Simulation summary

PBE0-D3(BJ)//ωB97X-D3(BJ) run on reaction Hf(NCO)₄(g) + e⁻ → Hf(NCO)₃(g) + NCO⁺(g) + 2e⁻ (remark: not checked against measurements) finished: minimum energy thermochemically required for the reaction at 0 K = 17.22 eV
HSE06+D3(BJ)//r²SCAN+rVV10 run on a 4-atom Ag cluster on monolayer h-BN, lowest form found, unreacted with the surface (remark: the same calculation in r2SCAN+rVV10 missed its lab check) finished: energy gain per atom on clustering of isolated adatoms (positive if clustering is favorable) = 1.08 eV, binding energy per atom relative to free atoms (positive = bound) = 1.31 eV, energy to split into supported clusters of 2 and 2 atoms = 1.09 eV
a collision-limit estimate on PBE0-D3(BJ) with Lindemann falloff run on the gas-phase reaction cyclo[C(CH3)(SiH3)CHCHCHCH] → cyclo[C(SiH3)CHCHCHCH] + CH3 (remark: not checked against measurements) finished: upper-limit log10 k (k in s⁻¹) at 300 °C with 100 Pa of N₂ as bath gas = -7.4
transition-state theory on rev-vdW-DF2//r²SCAN+rVV10 run on H-covered Si(001)-2×1, with one P atom just under the site, reaction Si2H6(g) + H* → SiH3* + SiH4(g) (exchange with a surface group; the molecule's Si atom gives one of its own H atoms to the leaving group, and takes the surface's) at a surface Si atom, 2.36 nm² cell (remark: not checked against measurements) finished: base-10 logarithm of the rate constant (s⁻¹) at 800 °C, with the adsorbed state as the initial state = 4.6
r2SCAN run on amorphous Ga-Zn oxide (Ga:Zn = 1:1), Ga atom (bonded to 4 O; 3.87 Å from the defect) at interstitial H (charge -1; as H on metal; nearest metals Zn at 1.6 Å, Ga at 2.2 Å, Ga at 2.4 Å, Ga at 2.9 Å and Ga at 3.0 Å) (remark: such values missed their lab check; a learned potential made the glass; usually not the lowest form at this charge) finished: ⁷¹Ga quadrupole coupling C_Q (eQV_zz/h) = 8.2 MHz, electric field gradient asymmetry parameter = 0.27
transition-state theory on ωB97M-V//r²SCAN+rVV10 run on amorphous HfO2 with 6.7 OH per nm², tetrakis(dimethylamido)hafnium adsorbed on a full inhibitor layer of butanethiol (bound by BuSH + OH* → C4H9S* + H2O; 3.3 per nm²), less one molecule per cell,, 1.19 nm² cell, gas at 10 Pa (remark: not checked against measurements; one patch of a glass that a learned potential made; with estimated vibrations) finished: log10 of the fractional coverage of physisorbed or chemisorbed intact molecules in equilibrium with the gas at 250 °C, not counting reactions = -7.9
binary-encounter-Bethe (BEB) theory on Hartree-Fock orbitals with an ωB97M-V threshold run on gaseous InCl(OtBu), name: (tert-butoxo)chloroindium (remark: not checked against measurements) finished: electron-impact TICS at 10 eV = 0.181 Å², electron-impact TICS at 12 eV = 0.471 Å², electron-impact TICS at 15 eV = 2.12 Å², electron-impact TICS at 20 eV = 6.12 Å², electron-impact TICS at 30 eV = 11.9 Å², electron-impact TICS at 50 eV = 17.2 Å²
scalar-relativistic r²SCAN run on isolated neutral Rh–W atom pair, classical trajectories on the repulsive branch of the lowest potential curve found, Rh impinging on stationary W, laboratory impact energy (remark: not checked against measurements) finished: nuclear contribution to the stopping cross section at 156 eV = 341 eV Å², nuclear contribution to the stopping cross section at 468 eV = 699 eV Å², nuclear contribution to the stopping cross section at 1560 eV = 1400 eV Å², nuclear contribution to the stopping cross section at 4679 eV = 2380 eV Å²
transition-state theory on rev-vdW-DF2//r²SCAN+rVV10 run on bare TiN(100) slab, MoF6 adsorbed on a full inhibitor layer of butylphosphonic acid (bound by BuPO3H2 → PC4H10O3* + ½ H2; 5.6 per nm²), less one molecule per cell,, 1.78 nm² periodic slab model (remark: not checked against measurements; it binds more strongly between the inhibitors; the adsorbed precursor is ionized, so this holds only at about one per cell; with estimated vibrations) finished: Arrhenius activation energy Ea,des for desorption of the intact molecule, T = 400 °C = 1.07 eV, log10 k_des (k_des in s⁻¹) for desorption of the intact molecule at 250 °C = 5.0, log10 k_des (k_des in s⁻¹) for desorption of the intact molecule at 400 °C = 7.3, log10 k_des (k_des in s⁻¹) for desorption of the intact molecule at 550 °C = 8.8
scalar-relativistic r²SCAN run on an isolated pair of neutral Ni and Pd atoms, lowest electronic state found finished: energy of the next electron configuration found above the lowest at 0.3 Å separation = 0.58 eV, energy of the next electron configuration found above the lowest at 0.4 Å separation = 0.73 eV, energy of the next electron configuration found above the lowest at 0.45 Å separation = 0.56 eV, energy of the next electron configuration found above the lowest at 0.6 Å separation = 0.27 eV, energy of the next electron configuration found above the lowest at 0.7 Å separation = 0.29 eV, energy of the next electron configuration found above the lowest at 0.8 Å separation = 0.28 eV
LDA + Kubo-Greenwood on PBEsol geometries run on Rh (Fm-3m), randomly placed interstitial N atoms, 2.9 per 100 lattice sites, atoms at rest, averaged over directions (remark: not checked against measurements) finished: ρ_res = 7.0 uOhm cm, concentration-normalised residual resistivity of the defects = 2.4 μΩ cm per % of sites
harmonic transition-state theory on rev-vdW-DF2 run on fluorine-assisted abstraction N₂H₄* + F* → NH₂NH* + HF* on Ir(111) precovered with 11.6 F per nm², periodic surface cell of 1.03 square nanometres (remark: this method missed its lab check on clean surfaces' barriers; a lower minimum lies just before the saddle; may be too fast, as any rise to the separated fragments isn't counted) finished: log10 k_fwd (s⁻¹ per site, unit coverages) at 200 °C = 7.1, log10 k_fwd (s⁻¹ per site, unit coverages) at 300 °C = 8.2, log10 k_fwd (s⁻¹ per site, unit coverages) at 400 °C = 9.0
r2SCAN run on wurtzite aluminium nitride, silicon-for-nitrogen substitution finished: minimum Si–N interatomic distance in charge state +5 = 1.79 Å, Si off-site displacement, q = +5 = 1.53 Å, minimum Si–N interatomic distance in charge state +3 = 1.83 Å, Si off-site displacement, q = +3 = 0.68 Å, minimum Si–Al interatomic distance in charge state 0 = 2.22 Å, Si off-site displacement, q = 0 = 0.10 Å
r²SCAN+rVV10 run on clean tungsten (110) surface, reaction Mo(NtBu)2(NMe2)2 → Mo(NtBu)2(NMe2)* + NMe2* (Mo(NtBu)2(NMe2)2 = bis(tert-butylimido)bis(dimethylamido)molybdenum) at a full inhibitor layer of acetylacetone (enol) (bound by Hacac → C5H7O2* + ½ H2; 2.7 per nm²), less one molecule per cell,, 1.48 nm² periodic slab model (remark: its electronic state is in doubt) finished: length of the reacting Mo–N bond in the transition-state structure = 3.22 Å, length of the reacting N–W bond in the transition-state structure = 2.17 Å
ωB97M-V//r²SCAN+rVV10 run on a-Ta₂O₅ with a surface OH coverage of 4.7 per nm², reaction OH* + aniline → NHPh* + H2O, 1.27 nm² periodic slab model (remark: r2SCAN+rVV10 missed its lab check on barriers; one patch of a glass that a learned potential made; the slab has a lower form) finished: activation energy from the adsorbed state = 1.51 eV, transition-state energy referenced to the reactants at infinite separation = -0.08 eV
HSE06 on r²SCAN geometries run on InGaZnO₄ (amorphous, low density, 5.53 g/cm³), O atom (bonded to 1 In, 1 Ga and 1 Zn; 3.98 Å from the defect) at interstitial H (charge +1; as a hydroxyl; nearest metals In at 2.7 Å, In at 2.7 Å, Ga at 2.9 Å, In at 3.6 Å and Ga at 4.0 Å) (remark: such values missed their lab check; a learned potential made the glass) finished: ¹⁷O NMR quadrupolar coupling parameter C_Q = 4.07 MHz
r2SCAN run on a-InZnO (In:Zn = 1:2), O atom (bonded to 1 In and 3 Zn; 3.59 Å from the defect) at an O vacancy holding two H (charge +2; as one H on metal and a hydroxyl; the missing O was bonded to 2 In and 2 Zn; nearest metals Zn at 2.0 Å, In at 2.1 Å, In at 2.6 Å, Zn at 3.0 Å and Zn at 3.0 Å) (remark: not checked against measurements; a learned potential made the glass; without the cell's charged background, about 0.2 eV higher per unit of positive charge; with the core hole its sign may differ) finished: initial-state contribution to the O 1s binding energy shift from the average over O atoms in the defect-free film = 0.59 eV, initial-state contribution to the O 1s binding energy shift, referenced to the same atom with no defect present = -0.09 eV
r2SCAN run on nickel monotelluride (NiTe) (R3̄m, No. 166) (remark: without dispersion, so weakly bound layers or chains may lie too far apart) finished: unit-cell parameter a referred to hexagonal axes = 3.849 Å, c (hexagonal axes) = 20.293 Å
r2SCAN run on perfect crystal of bcc Mo, pulled normal to (114) at 0 K with the lateral lattice held and no shear, in its smallest cell, which allows no slip (remark: not checked against measurements) finished: theoretical tensile strength (peak normal stress) = 41.9 GPa
ωB97M-V//ωB97X-D3(BJ) run on gas-phase dissociative electron attachment e⁻ + SiH2MeCl → SiH2Me + Cl⁻ (remark: not checked against measurements) finished: minimum energy thermochemically required for the reaction at 0 K = 1.29 eV
RPBE + transition-state theory with r²SCAN vibrations run on Hf adatom on (101)-oriented D022 Al₃Hf with an outermost layer of Al, most stable bulk-truncated termination (remark: the same calculation in r2SCAN missed its lab check on pure metals' adatoms; its lowest form is Hf on Al's site plus Al adatom; a lower path may exist) finished: log10 of the single-defect diffusivity transverse to [010] in cm² s⁻¹ at 300 °C = -14.2, base-10 logarithm of the surface mass-transport coefficient δD in cm³ s⁻¹ across [010] at 100 °C, stoichiometric material = -45.5, base-10 logarithm of the surface mass-transport coefficient δD in cm³ s⁻¹ across [010] at 300 °C, stoichiometric material = -33.1, base-10 logarithm of the surface mass-transport coefficient δD in cm³ s⁻¹ across [010] at 400 °C, stoichiometric material = -29.6
DD-r²SCAN run on wurtzite zinc monoxide (P6₃mc, No. 186), phosphorus-for-zinc substitution, ground-state structure at each charge state q (remark: not checked against measurements) finished: lowest eigenvalue of the elastic dipole tensor in charge state +3, with the Fermi level at the VBM (positive for lattice expansion) = 8.0 eV, intermediate principal value of the elastic dipole tensor (positive = expansive) for charge state +3, Fermi level at the VBM = 11.2 eV, largest principal elastic dipole component, q = +3, Fermi level referenced to and set at the VBM (positive sign for lattice dilation) = 11.2 eV
r2SCAN run on amorphous mixed oxide of indium, gallium and zinc in the atomic proportions 2:1:1, Zn atom (neighbours O at 1.91, 1.95 and 2.02 Å; H at 1.72 Å; nearest metal Zn at 2.98 Å; 1.72 Å from the defect) at an O vacancy holding two H (charge +2; as one H on metal and a hydroxyl; the missing O was bonded to 1 In, 1 Ga and 2 Zn; nearest metals In at 1.8 Å, Zn at 2.0 Å, Zn at 2.2 Å, Ga at 2.4 Å and Zn at 3.6 Å) (remark: such values missed their lab check; a learned potential made the glass) finished: zinc-67 quadrupolar coupling C_Q = -26.6 MHz, electric field gradient asymmetry parameter = 0.75
HSE06-D3//r²SCAN+rVV10 run on AlMe3 adsorbed on bare α-Al2O3(1-102), intact molecule, surface coverage 0.82 nm^-2 (remark: not checked against measurements; counts from the monomer, though the vapour can be largely dimers) finished: Ead (negative values indicate attraction to the surface) = -2.78 eV